First-principles data

crystal	space group	functional	maximum local moment m_max [Bohr magnetons]	magnetization [T]	spin polarization ratio at the Fermi energy (absolute value) [%]	energy of the lowest non-ferromagnetic order relative to the ferromagnetic state [meV per magnetic atom]
orthorhombic CrPdAu3	Cmcm	r2SCAN	3.48	0.00	0.0	-376